orthorhombic GaSc2Sb (space group Cmcm) by r2SCAN → ε2^inter(0.5 eV) 17, ε2^inter(0.75 eV) 22, ε2^inter(1 eV) 21, ε2^inter(1.25 eV) 18, ε2^inter(1.5 eV) 18, ε2^inter(2 eV) 19
orthorhombic Sn4Pd2YbLi (space group Amm2) by r2SCAN → ε2^inter(0.5 eV) 81, ε2^inter(0.75 eV) 44, ε2^inter(1 eV) 30, ε2^inter(1.25 eV) 21, ε2^inter(1.5 eV) 18, ε2^inter(2 eV) 18